First-principles data

At the r²SCAN+U level, the Mg2Co3O8(010) surface (space group P-1) (terminated by O over O and Mg, from the bulk band edges) shows an EA of 5.6 eV.
According to hybrid DFT (HSE06), the clinopyroxene CaZnGe2O6(010) surface (space group C2/c) (terminated by 2 O over Ca, from the bulk band edges) has an EA of 3.7 eV.